DFT results

Task: estimate the r²SCAN result for Ta₅B₁₂H (P1) (non-spin-polarized).
Answer: formation energy -0.59 eV/atom